We ran PBEsol on HSE06 geometries on a Li-on-Al substitution in α-alumina in R-3c (charge -1, spin 1/2, about C1 symmetry, nucleus: Al with 6 O at 1.86 to 2.01 Å, 2.01 Å from the atom with the most spin) and found that its ²⁷Al C$_{Q}$ is 2.94 MHz and its Voronoi atomic spin population ρ is -0.004 electrons.